First-principles data

Compound; Space group; Theory; Real part of the dielectric constant at a wavelength of 633 nm; Imaginary permittivity ε″ at 633 nm
intermetallic Mg4Ag3Au; R-3m; r²SCAN; -16; 22